Computed values

PBEsol run on Sn2Si5C6Ge (space group R3m) finished: density of states within about 0.4 eV of the Fermi level = 0.107 states/eV per atom, shear modulus (Hill average) = 74.80 GPa, Young's modulus (Hill average) = 194.0 GPa, elastic constant C11 = 278.3 GPa, elastic constant C12 = 68.50 GPa, elastic constant C13 = 103.5 GPa
HSE06+D3 run on SrHI (space group P4/nmm), sheet, 1 layer finished: electron affinity = 2.21 eV
PBEsol run on InScO3 (space group P63/mmc, no. 194), (11-20) surface, 5.1 Å film finished: calculated smallest direct gap = 1.958 eV
r2SCAN+D3(BJ) run on Hf2TiSnS8 (space group P2/m, no. 10) finished: mean electron mass = 0.53 electron masses
PET-OMAD-S (machine-learned potential) run on CaZn3Ge2 (space group C2/m, no. 12) finished: volume = 18.2 Å³ per atom
PET-OMAD-S+D3(BJ) (machine-learned potential) run on AgLiCdSiSe4 (space group I-4, no. 82) finished: bulk modulus = 50 GPa
PBEsol run on Ca3ScCu4 (space group P4/mmm, no. 123) finished: volume = 20.1 Å³ per atom
PBEsol run on CrPO5 (space group Cc), neutral P vacancy, 28-atom cell finished: calculated widest gap near the Fermi level = 1.484 eV, calculated gap between filled and empty levels = 0.000 eV
r2SCAN+SOC run on HfZrSbAs (space group P-3m1), Si substituting for As (next to 6 Zr), 1 in 8 finished: density of states within about 0.4 eV of the Fermi level = 0.325 states/eV per atom
HISS run on CaAl2Se4 (space group I422, no. 97), (100) surface, 14.9 Å film (remark: doubtful: it includes the strain energy of another functional's geometry) finished: surface energy = 0.16 J/m²
PET-OMat-S (machine-learned potential) run on CoPTe (space group P213) finished: energy of formation = -0.29 eV per atom
TPSS run on PbSnSSe (space group P21/m), (010) surface, 6.3 Å film finished: ionization potential = 4.48 eV
vdW-DF run on LaBi2AlO6 (space group R3) finished: calculated widest gap near the Fermi level = 2.953 eV, calculated gap between filled and empty levels = 2.953 eV
WC run on pyrite-type RhO2, (111) surface, 8.3 Å film finished: work function = 6.58 eV
OFR2 run on NbCu2 (space group P63/mmc, no. 194) finished: density of states within about 0.4 eV of the Fermi level = 1.096 states/eV per atom
mBEEF run on Ta5Si3 (space group Fmmm, no. 69), Pd(Si) (9-fold site), 1 in 12 finished: density of states within about 0.4 eV of the Fermi level = 0.320 states/eV per atom
r2SCAN+D3(BJ) run on Hf3Ta2S2Se8 (space group Cm, no. 8), two-dimensional crystal, 2 layers finished: density of states within about 0.2 eV of the Fermi level = 0.317 states/eV per atom
HISS run on NbV4Pt5 (space group P4/mmm, no. 123), (110) surface, 7.6 Å film finished: work function = 4.67 eV
DSH run on HgMnF6 (space group R-3), neutral H interstitial, 32-atom cell finished: calculated gap between filled and empty levels = 5.077 eV, net spin moment of the cell = 13 μB, largest spin moment on one atom = 3.847 μB
PBEsol run on Al6AsSb5 (space group C2, no. 5), (100) surface, 12.9 Å film finished: ionization potential = 4.93 eV
HSE06 run on LaYAgAl (space group F-43m, no. 216), (110) surface, 7.8 Å film (remark: doubtful: the cell's symmetry or starting geometry may have kept it from a lower structure) finished: work function = 3.38 eV
PBEsol run on Nb5Fe (space group Cmmm, no. 65), (100) surface, 9.1 Å film finished: calculated band gap = 0.00 eV
MACE-MPA-0+D3(BJ) (machine-learned potential) run on Rb2CdSnCl6 (space group R-3, no. 148), Ba(Rb), 1 in 8 finished: substitution energy = -1.89 eV
WC run on Y2ScRh3 (space group P4/mmm, no. 123), (110) surface, 9.3 Å film finished: density of states within about 0.2 eV of the Fermi level = 0.675 states/eV per atom
LDA run on InGaAsSb (space group P4mm), Ge substituting for As, 1 in 8 finished: density of states within about 0.4 eV of the Fermi level = 0.407 states/eV per atom
PBEsol run on FrK2H3 (space group P-3m1), (11-20) surface, 8.3 Å film finished: surface energy = 0.24 J/m²
PET-MAD-S 1.6 (machine-learned potential) run on Zn7Se2Te5 (space group Cm, no. 8), Cl(Te) (site 5 of 5), 1 in 15 finished: substitution energy = -0.09 eV
PBEsol run on ZrBi (space group P213), neutral Bi vacancy, 32-atom cell, Zr-rich finished: defect formation energy = 2.05 eV
HSE12 run on Pb4SnSe5 (space group C2/m, no. 12) finished: calculated smallest direct gap = 0.655 eV
SOGGA run on Cu3Sn (space group I4/mmm, no. 139), neutral C(i), 32-atom cell finished: density of states within about 0.4 eV of the Fermi level = 0.310 states/eV per atom
HSE06 run on HfNb2Si2, (100)-oriented film, about 10 Å thick (on the ordered crystal's own axes), with Ti for the outermost Nb finished: density of states within about 0.2 eV of the Fermi level = 0.375 states/eV per atom, spin polarisation near the Fermi level = 4.49 %, largest spin moment on one atom = 0.867 μB
PBEsol run on RbLiO (space group Pnma, no. 62), (110) surface, 9.2 Å film finished: surface energy = 0.59 J/m²